Simulation summary

Compound & Case & Functional & Remark & Result \\
\hline
V_O with 2 added F near the a-Al2O3/a-InGaZnO4 interface & 2.5 Å into the amorphous InGaZnO4 from interface 2 & HISS & one site in one model; a nearby site is lower; a lower state of another sort isn't counted; a lower structure may be missing; not checked against measurements & −ΔE for the capture of 2 free F atoms, EF at the VBM of a-InGaZnO4 3.29 eV; energy released on binding 2 free F atoms, for EF at mid-gap of amorphous InGaZnO4 6.84 eV \\
an O vacancy with added 2 F near the interface of amorphous HfO2 on amorphous InGa3Zn2O8 & 2.0 Å into the amorphous HfO2 from interface 1 & DFT-HSE06 & one site in one model; not checked against measurements & binding energy of 2 F relative to free atoms (positive = bound), in charge state +1 before and after 8.50 eV; binding energy of 2 F relative to free atoms (positive = bound), in charge state 0 before and after 11.12 eV \\
regular Si-Si bond with added 2 F near the interface of SiO2 on Si(001) & 0.2 Å into the amorphous SiO2 from interface 2 & DFT-HSE06 & one site in one model; not checked against measurements & binding energy of 2 F relative to free atoms (positive = bound), in charge state 0 before and after 8.83 eV; binding energy (positive if bound) relative to 2 free F atoms (Fermi level at the VBM of Si) 8.83 eV; binding energy (positive if bound) relative to 2 free F atoms (Fermi level at mid-gap of Si) 8.83 eV; binding energy (positive if bound) relative to 2 free F atoms (Fermi level at the CBM of Si) 8.83 eV \\
an O vacancy with added 2 F near the interface of amorphous Al2O3 on bixbyite In2O3(001) & 0.0 Å into the bixbyite In2O3 from interface 1 & DFT-HSE06 & one site in one model; not checked against measurements & binding energy of 2 F relative to free atoms (positive = bound), in charge state 0 before and after 10.12 eV; binding energy (positive if bound) relative to 2 free F atoms (Fermi level at the VBM of bixbyite In2O3) 5.52 eV; binding energy (positive if bound) relative to 2 free F atoms (Fermi level at mid-gap of bixbyite In2O3) 8.12 eV; binding energy (positive if bound) relative to 2 free F atoms (Fermi level at the CBM of bixbyite In2O3) 10.12 eV \\
regular Si-Si bond with added 2 F near the interface of Si4O5N2 on Si(001) & 1.0 Å into the Si from interface 1 & DFT-r2SCAN & one site in one model; not checked against measurements & binding energy of 2 F relative to free atoms (positive = bound), in charge state 0 before and after 9.56 eV; binding energy (positive if bound) relative to 2 free F atoms (Fermi level at the VBM of Si) 9.56 eV; binding energy (positive if bound) relative to 2 free F atoms (Fermi level at mid-gap of Si) 9.56 eV; binding energy (positive if bound) relative to 2 free F atoms (Fermi level at the CBM of Si) 9.56 eV \\
O vacancy with added 2 F near the interface of amorphous SiO2 on amorphous InGaZnO4 (model 2) & 0.5 Å into the amorphous InGaZnO4 from interface 1 & HISS & one site in one model; includes a wider rearrangement of the stack; not checked against measurements & binding energy of 2 F relative to free atoms (positive = bound), in charge state 0 before and after 10.80 eV; passivation energy gain relative to 2 free F atoms (positive = bound), for the Fermi level at EC in a-InGaZnO4 10.80 eV \\
V_O with 2 added F near the a-HfO2/a-InGaZn4O7 interface & 1.0 Å into the amorphous HfO2 from interface 1 & DFT-r2SCAN & one site in one model; the defect moves or rebonds away from this site; a lower structure may be missing; not checked against measurements & −ΔE for the capture of 2 free F atoms, EF at the VBM of a-InGaZn4O7 5.53 eV; energy released on binding 2 free F atoms, for EF at mid-gap of amorphous InGaZn4O7 6.85 eV; passivation energy gain relative to 2 free F atoms (positive = bound), for the Fermi level at EC in a-InGaZn4O7 8.17 eV \\
S vacancy with added 2 F near the interface of amorphous SiO2 on monolayer MoS2 & 1.5 Å into the monolayer MoS2 from interface 1 & HISS & one site in one model; includes a wider rearrangement of the stack; a broken-symmetry spin state; the defect moves or rebonds away from this site; not checked against measurements & binding energy of 2 F relative to free atoms (positive = bound), in charge state -1 before and after 7.08 eV \\
V_O with 2 added F near the a-Al2O3/a-InGaZn4O7 interface & 0.2 Å into the amorphous Al2O3 from interface 1 & HISS & one site in one model; a nearby site is lower; a lower state of another sort isn't counted; a lower structure may be missing; not checked against measurements & binding energy of 2 F relative to free atoms (positive = bound), in charge state +2 before and after 6.02 eV; −ΔE for the capture of 2 free F atoms, EF at the VBM of a-InGaZn4O7 6.02 eV; energy released on binding 2 free F atoms, for EF at mid-gap of amorphous InGaZn4O7 7.23 eV \\
regular C-C bond with added 2 F near the interface of SiO2 on the polar faces of 4H-SiC (model 4) & 1.1 Å into the 4H-SiC from interface 1, the Si face, (0001), of 4H-SiC against SiO2 & DFT-r2SCAN & one site in one model; the passivant doesn't stay bonded at the defect; not checked against measurements & binding energy (positive if bound) relative to 2 free F atoms (Fermi level at the CBM of 4H-SiC) 7.66 eV \\
V_O with 2 added F near the a-Al2O3/a-SiO2 interface & 1.2 Å into the amorphous Al2O3 from interface 1 & DFT-r2SCAN & one site in one model; a nearby site is lower; a lower state of another sort isn't counted; includes a wider rearrangement of the stack; a lower structure may be missing; not checked against measurements & −ΔE for the capture of 2 free F atoms, EF at the VBM of a-Al2O3 8.08 eV; energy released on binding 2 free F atoms, for EF at mid-gap of amorphous Al2O3 12.45 eV \\
V_O with 2 added F near the a-HfO2/a-InGaZnO4 interface & 6.3 Å into the amorphous InGaZnO4 from interface 1 & DFT-HSE06 & one site in one model; includes a wider rearrangement of the stack; not checked against measurements & binding energy of 2 F relative to free atoms (positive = bound), in charge state 0 before and after 8.64 eV; passivation energy gain relative to 2 free F atoms (positive = bound), for the Fermi level at EC in a-InGaZnO4 8.64 eV \\
V_O with 2 added F near the a-HfO2/a-In3GaZn2O8 interface & 0.5 Å into the amorphous In3GaZn2O8 from interface 1 & DFT-r2SCAN & one site in one model; a lower structure may be missing; not checked against measurements & −ΔE for the capture of 2 free F atoms, EF at the VBM of a-In3GaZn2O8 8.39 eV; energy released on binding 2 free F atoms, for EF at mid-gap of amorphous In3GaZn2O8 9.57 eV \\
an O vacancy with added 2 F near the interface of amorphous HfO2 on amorphous SiO2 & 1.2 Å into the amorphous HfO2 from interface 1 & DFT-HSE06 & one site in one model; a nearby site is lower; a lower state of another sort isn't counted; a lower structure may be missing; includes a wider rearrangement of the stack; not checked against measurements & −ΔE for the capture of 2 free F atoms, EF at the VBM of a-HfO2 4.21 eV; energy released on binding 2 free F atoms, for EF at mid-gap of amorphous HfO2 9.77 eV \\
V_O with 2 added F near the a-Al2O3/a-In3GaZn2O8 interface & 6.7 Å into the amorphous In3GaZn2O8 from interface 2 & HISS & one site in one model; not checked against measurements & binding energy of 2 F relative to free atoms (positive = bound), in charge state 0 before and after 9.18 eV \\
V_O with 2 added F near the a-HfO2/a-In2O3 interface & 2.4 Å into the amorphous In2O3 from interface 1 & HISS & one site in one model; a lower structure may be missing; not checked against measurements & −ΔE for the capture of 2 free F atoms, EF at the VBM of a-In2O3 3.13 eV; energy released on binding 2 free F atoms, for EF at mid-gap of amorphous In2O3 6.09 eV; passivation energy gain relative to 2 free F atoms (positive = bound), for the Fermi level at EC in a-In2O3 9.05 eV \\